- ZrTa₄Nb₃N₈ (P3m1): DFT (PBEsol) stiffness matrix element C44 201.7 GPa, Poisson's ratio (Voigt–Reuss–Hill average) 0.248